single O atom inserted into amorphous Cu$_{50}$Zr$_{50}$, single cell, highest saddle point on the lowest-barrier percolation path, Zr neighbors at 1.98, 2.03 and 2.05 Å, no ZPE correction by PBEsol on rescaled r2SCAN geometries (remark: not checked against measurements; a site's energy may be too low, if the glass itself settled; a most stable site has a host atom moved to another place, and a lower one may have been missed; for H in metallic glasses such barriers are mostly above the measured ones; a learned potential made the glass) -> E$_a$ for diffusion 2.10 eV
single B atom inserted into amorphous WN, in one cell, at the highest saddle of the easiest endless path, with nearby atoms N 1.48, N 1.50, W 2.14, W 2.31, W 2.60 Å away, without zero-point energy by RPBE on rescaled r2SCAN geometries (remark: not checked against measurements; a most stable site has a host atom moved to another place, and a lower one may have been missed; for H in metallic glasses such barriers are mostly above the measured ones; a learned potential made the glass) -> E$_a$ for diffusion 2.55 eV
an extra S atom in amorphous Ti42Si8N50, mean over cells, without zero-point energy by RPBE on rescaled r2SCAN geometries (remark: not checked against measurements; the glass itself settled at a site, which makes this unsure; a most stable site has a host atom moved to another place, and a lower one may have been missed; a cell of the glass isn't fully settled; the settled glass's own saddles weren't calculated, which makes the barrier unsure; a site's energy may be too low, if the glass itself settled; for H in metallic glasses such barriers are mostly above the measured ones; a learned potential made the glass) -> E$_a$ for diffusion 3.50 eV
an extra Cl atom in amorphous Mo2C, mean over cells, without zero-point energy by r2SCAN (remark: not checked against measurements; a site's energy may be too low, if the glass itself settled; a most stable site has a host atom moved to another place, and a lower one may have been missed; an unconverged hop may be higher; the glass itself settled at a site, which makes this unsure; for H in metallic glasses such barriers are mostly above the measured ones; a learned potential made the glass) -> E$_a$ for diffusion 3.52 eV
single Br atom inserted into amorphous Ta$_{36}$Si$_{14}$N$_{50}$, in one cell, at the highest saddle of the easiest endless path, with nearby atoms Si 2.23, Si 2.27, Ta 2.72, Ta 2.88, Ta 3.35, Ta 3.38, Ta 3.40 Å away, without zero-point energy by r2SCAN (remark: not checked against measurements; a most stable site has a host atom moved to another place, and a lower one may have been missed; one hop may have a higher saddle; an unconverged hop may be higher; for H in metallic glasses such barriers are mostly above the measured ones; a learned potential made the glass) -> E$_a$ for diffusion 4.61 eV
an extra C atom in amorphous WN, mean over cells, without zero-point energy by PBEsol on rescaled r2SCAN geometries (remark: not checked against measurements; a most stable site has a host atom moved to another place, and a lower one may have been missed; a lower path may have been missed; a cell of the glass isn't fully settled; the settled glass's own saddles weren't calculated, which makes the barrier unsure; an unconverged hop may be higher; for H in metallic glasses such barriers are mostly above the measured ones; a learned potential made the glass) -> E$_a$ for diffusion 3.24 eV
an extra F atom in amorphous Ti47N33O20, in one cell, at the highest saddle of the easiest endless path, with nearby atoms Ti 2.01, Ti 2.16, O 2.28, Ti 2.42, Ti 2.47 Å away, without zero-point energy by PBEsol on rescaled r2SCAN geometries (remark: not checked against measurements; the glass itself settled at a saddle, which makes this unsure; a cell of the glass isn't fully settled; the settled glass's own saddles weren't calculated, which makes the barrier unsure; a most stable site has a host atom moved to another place, and a lower one may have been missed; for H in metallic glasses such barriers are mostly above the measured ones; a learned potential made the glass) -> E$_a$ for diffusion 2.71 eV
single C atom inserted into amorphous Ta$_2$N, in one cell, at the highest saddle of the easiest endless path, with nearby atoms Ta 2.01, Ta 2.02, Ta 2.21, Ta 2.25, Ta 2.51 Å away, without zero-point energy by RPBE on rescaled r2SCAN geometries (remark: not checked against measurements; a most stable site has a host atom moved to another place, and a lower one may have been missed; for H in metallic glasses such barriers are mostly above the measured ones; a learned potential made the glass) -> E$_a$ for diffusion 2.59 eV
single S atom inserted into amorphous Ti$_{37}$Al$_{27}$C$_{36}$, in one cell, at the highest saddle of the easiest endless path, with nearby atoms Al 2.24, Al 2.25, Al 2.35, Ti 3.14, Ti 3.14, Ti 3.28 Å away, without zero-point energy by RPBE on rescaled r2SCAN geometries (remark: not checked against measurements; a site's energy may be too low, if the glass itself settled; a cell of the glass isn't fully settled; the settled glass's own saddles weren't calculated, which makes the barrier unsure; a most stable site has a host atom moved to another place, and a lower one may have been missed; for H in metallic glasses such barriers are mostly above the measured ones; a learned potential made the glass) -> E$_a$ for diffusion 2.49 eV
single S atom inserted into amorphous TiSi, in one cell, at the highest saddle of the easiest endless path, with nearby atoms Ti 2.16, Si 2.33, Ti 2.42, Si 2.43, Ti 2.45 Å away, without zero-point energy by RPBE on rescaled r2SCAN geometries (remark: not checked against measurements; a site's energy may be too low, if the glass itself settled; a most stable site has a host atom moved to another place, and a lower one may have been missed; for H in metallic glasses such barriers are mostly above the measured ones; a learned potential made the glass) -> E$_a$ for diffusion 2.48 eV
single O atom inserted into amorphous Ta$_{39}$Al$_{14}$N$_{47}$, one supercell, top saddle on the easiest periodic (endless) path, surrounded by Ta at 2.01, 2.03, 2.11, 2.45 Å, no zero-point energy by RPBE on rescaled r2SCAN geometries (remark: not checked against measurements; a most stable site has a host atom moved to another place, and a lower one may have been missed; a lower path may have been missed; for H in metallic glasses such barriers are mostly above the measured ones; a learned potential made the glass) -> E$_a$ for diffusion 3.02 eV
an extra N atom in amorphous Ti35Si22N43, mean over cells, without zero-point energy by r2SCAN (remark: not checked against measurements; a most stable site has a host atom moved to another place, and a lower one may have been missed; exchange with the host's own atoms wasn't searched, and may be easier; for H in metallic glasses such barriers are mostly above the measured ones; a learned potential made the glass) -> E$_a$ for diffusion 2.53 eV
single Br atom inserted into amorphous WSi$_2$, mean of the supercells, without zero-point correction by PBEsol on rescaled r2SCAN geometries (remark: not checked against measurements; a site's energy may be too low, if the glass itself settled; a most stable site has a host atom moved to another place, and a lower one may have been missed; leaves out a cell with no converged saddle; for H in metallic glasses such barriers are mostly above the measured ones; a learned potential made the glass) -> E$_a$ for diffusion 3.91 eV
single S atom inserted into amorphous Ti$_{35}$Al$_{15}$N$_{50}$, in one cell, at the highest saddle of the easiest endless path, with nearby atoms Al 2.25, Al 2.33, Ti 2.34, Ti 2.58, Ti 2.79 Å away, without zero-point energy by r2SCAN (remark: not checked against measurements; the glass itself settled at a site, which makes this unsure; a site's energy may be too low, if the glass itself settled; a most stable site has a host atom moved to another place, and a lower one may have been missed; one hop may have a higher saddle; for H in metallic glasses such barriers are mostly above the measured ones; a learned potential made the glass) -> E$_a$ for diffusion 4.05 eV